Computed values

crystal; space group; method; result
HfTiN; C2/m; DFT (r2SCAN); "colour CIELAB (L*) 73; colour CIELAB (a*) 0.00; colour CIELAB (b*) 2; colour CIELAB (C*) 2"
BaZnMoF7; P21/c; r2SCAN+U; "energy above hull 0.0 meV/atom; density 5.16 g/cm³"
CaZr2IrO8; Cmmm, #65; DFT (r2SCAN); "gap slope with pressure 1.5 meV/GPa; calculated gap slope with log volume -0.27 eV; calculated least direct gap slope with log volume -0.27 eV; log moment slope with log volume 0.17; hydrostatic bulk modulus 184 GPa"
VCr; Imma; DFT (r2SCAN); "colour CIELAB (L*) 79; colour CIELAB (a*) -1; colour CIELAB (b*) -4; colour CIELAB (C*) 4"
WFePd4; P4/mmm, #123; DFT (r2SCAN); "log moment slope with log volume 0.21; hydrostatic bulk modulus 200 GPa"
Sr2Pd6Ge; C2/m, #12; DFT (r2SCAN); "plasma frequency 3.42 eV; rms Fermi velocity 5.80 ×10⁵ m/s; resistivity times mean free path 25.2 ×10⁻¹⁶ Ω m²; lowest plasma frequency 3.12 eV; highest plasma frequency 3.92 eV; resistivity times mean free path along best axis 19.4 ×10⁻¹⁶ Ω m²"
Nb6ZnIn; Cmmm, #65; DFT (r2SCAN); bulk modulus 164 GPa
YZr2Ir2In3; Amm2; DFT (r2SCAN); "electrons per atom (filled shells, In 5s) 1.1; band centre from the Fermi level (filled shells, In 5s) -5.93 eV; electrons per atom (filled shells, In 5p) 2.2; band centre from the Fermi level (filled shells, In 5p) -2.78 eV"
ordered Ba0.5Sr0.5PtSn2; Amm2, #38; DFT (r2SCAN); "mean Bader basin volume (Ba) 27.3 Å³; mean Bader basin volume (Sr) 21.0 Å³; mean Bader basin volume (Pt) 26.9 Å³; mean Bader basin volume (Sn) 27.5 Å³"
K3Hg4F12; Im-3, #204; DFT (r2SCAN); "interband ε2 (3 eV) 0.02; interband ε2 (5 eV) 2.8"
Y2Se3; Fddd, #70; r2SCAN+rVV10; "electrons per atom (filled shells, Y 4d) 1.8; electrons per atom (filled shells, Se 4p) 4.7; band centre from the valence band top (filled shells, Se 4p) -1.80 eV"
Pb4GeTe5; I4, #79; r2SCAN+rVV10; "energy above hull 26 meV/atom; cohesive energy 3.28 eV/atom; density 7.76 g/cm³; formation energy with spin-orbit coupling -0.311 eV/atom"